Calculated properties

crystal  space group  system  theory  remark  result  lab value
AgAl2Co (110)  P4/mmm, No. 123  6.0 Å thin film  DFT-LDA  doubtful: it includes the strain energy of another functional's geometry  specific surface energy 1.8 J/m^2  -
AlO3Sc perovskite (001)  Pnma, No. 62  7.5 Å thin film  DFT-LDA  -  electron affinity (EA) 3.2 eV  -
SSeTa  -  arsenic-on-sulfur substitution (AsS) in a sheet, 1/12 substitution  PET-OMAD-S (machine-learned potential)  -  energy of substitution 1.6 eV  -
beta1-NiZn  P4/mmm  (110) surface, 11.3 Å film  RPBE  -  calculated electronic band gap 0.0 eV  -
CdPbSSe  R3m, No. 160  neutral lead monovacancy (VPb), 28 atoms per supercell, pure elements as reference  optB88-vdW  doubtful: it includes the strain energy of another functional's geometry  defect formation enthalpy ΔHf 2.5 eV  -
S6Sn2V  C2/m, No. 12  free-standing 2D crystal, number of layers: 2  PBE+D3(BJ)  -  cleaving energy 0.4 J/m^2  -
Cd2MgO5Zn2  R3m, No. 160  copper-on-cadmium substitution (CuCd) (site 1 of 2), 1/6 substitution  GGA-PBE  -  a 3.361 Å; lattice parameter c 42.13 Å; mean dopant–neighbour distance over the 4 closest atoms 1.989 Å; change in cell volume per atom -2.485 %  -
AsGa2Sb  P3m1, No. 156  -  GGA-PBE  -  a 4.221 Å; lattice parameter c 6.958 Å; D_calc 5.199 g/cm³; average nearest-neighbor distance 2.546 Å; minimum distance between any two atoms 2.499 Å  -
C2NbTa (11-20)  P-6m2, No. 187  9.1 Å thin film  r²SCAN  -  mean density of states in a window of roughly ±0.2 eV centred on EF 0.487 states/eV per atom  -
S5SeSn4Te2  Cm, No. 8  iodine-on-tellurium substitution (ITe), 25% I substitution  r²SCAN  -  mean density of states in a window of roughly ±0.4 eV centred on EF 0.151 states/eV per atom  -
CrB-type NiZr  -  tungsten-on-zirconium substitution (WZr), 1/12 substitution  optB88-vdW  doubtful: it includes the strain energy of another functional's geometry  energy of substitution 1.8 eV  -
Hf4SSe3Te4  -  free-standing 2D crystal  HSE  doubtful: the step to a band edge, which was taken from another method's bands, may not hold here  electron affinity (EA) 4.7 eV  -
BCaGeP  -  (100) slab, ≈8-Å-thick layer with the outermost Ge substituted by Pb, indices in the ordered crystal's lattice basis  GGA-PBE  -  vacuum work function 3.6 eV  -
CoFe2Ni  P4/mmm, No. 123  -  revPBE  -  magnetization M 2.0 μB/atom  -
Cu  -  (110) slab, roughly 11 angstroms thick  r²SCAN  -  calculated electronic band gap 0.0 eV  -
Bi2MgSn  R3m, No. 160  neutral bismuth monovacancy (VBi) (next to 3 Mg and 1 Sn), 28 atoms per supercell, pure elements as reference  MACE-MPA-0 (machine-learned potential)  doubtful: it relaxed to a cell whose proportions differ from the given one's by over 8%  defect formation enthalpy ΔHf 0.3 eV  -
Pd  Fm-3m  (111) surface, 17.9 Å film  WC  doubtful: it includes the strain energy of another functional's geometry  specific surface energy 1.7 J/m^2  Pd (fcc, Fm-3m): mean surface energy = 2.1 J/m²
P2Zr (010)  Pnma, No. 62  5.2 Å thin film  GGA-PBEsol  -  specific surface energy 1.5 J/m^2  -
Ag3Pd  -  (100) slab, ca. 10 Å thick, outermost palladium exchanged for nickel  r²SCAN  -  calculated electronic band gap 0.0 eV  -
Ge2Th (001)  Cmcm, No. 63  9.9 Å thin film  r²SCAN  -  specific surface energy 1.0 J/m^2  -
C2CrMo3N2  P-3m1, No. 164  -  r²SCAN  doubtful  a 2.848 Å; lattice parameter c 11.07 Å  -
Ta2O5  Cmmm  Cl substituting for O (site 3 of 3), 1 in 20  DFT-LDA  -  a 3.838 Å; b-axis length 13.29 Å; lattice parameter c 3.826 Å; mean dopant–neighbour distance over the 2 closest atoms 2.436 Å; change in cell volume per atom 2.491 %  -
SSeTe2Zn4  P-42m, No. 111  -  PBE+D4  -  excess enthalpy over a mechanical mixture of P-4m2 Zn2SeTe and P-4m2 Zn2STe 2.598 meV/atom  -
As2Ga5InSb4  P3m1, No. 156  neutral gallium monovacancy (VGa) (site 4 of 5), 36 atoms per supercell, pure elements as reference  r²SCAN  doubtful  defect formation enthalpy ΔHf 2.5 eV  -
Cl3Cs2Li  P21/m, No. 11  tellurium-on-chlorine substitution (TeCl) (7-fold site), 1/12 substitution  GGA-PBE  -  a 4.269 Å; b-axis length 8.173 Å; lattice parameter c 12.04 Å; mean nearest-neighbor distance dNN of the dopant site 2.738 Å; change in cell volume per atom 4.534 %  -
Al3Pt2 (10-10)  P-3m1, No. 164  11.0 Å thin film  GGA-PBE  -  calculated electronic band gap 0.0 eV  -
Cd4MgTe6Zn  Cm, No. 8  -  PET-OMat-S (machine-learned potential)  -  ΔHf -0.5 eV per atom  -
BiCu  P63/mmc, No. 194  -  GGA-PBE  -  volume 22 Å3/atom  -
Pt2Si3  P63/mmc, No. 194  neutral interstitial hydrogen (H_i), 30-atom supercell  GGA-PBEsol  -  maximum atomic displacement in the host lattice 0.388 Å  -
BiLi5 (10-10)  R32, No. 155  7.6 Å thin film  GGA-PBEsol  -  vacuum work function 2.5 eV  -
1T-SSeSn  -  free-standing 2D crystal, 1-layer slab  DFT-LDA  doubtful  ionization potential (IP) 6.2 eV  -
O6Pb2TiZr  Pm, No. 6  nitrogen-on-oxygen substitution (NO) (next to 1 Zr), 1/18 substitution  GGA-PBE  -  energy of substitution 5.0 eV  -